{"compound": "4H-silicon carbide", "space_group": "P63mc, No. 186", "system": "substitutional vanadium impurity at the Si site neighboring a substitutional Cl impurity at the C site, 4H polytype, charge +2, spin 1, on the quasi-cubic site of C and the quasi-cubic site of Si, about C3v symmetry, nucleus: Si with 4 C at 1.84 to 1.91 Å, 3.17 Å from the atom with the most spin, mean of 6 alike", "method": "HSE06", "remark": "the isotropic part lacks core polarization", "principal ²⁹Si hyperfine value (smallest in size) [MHz]": -4.47, "principal ²⁹Si hyperfine value (middle in size) [MHz]": -4.96, "principal ²⁹Si hyperfine value (largest in size) [MHz]": -6.22}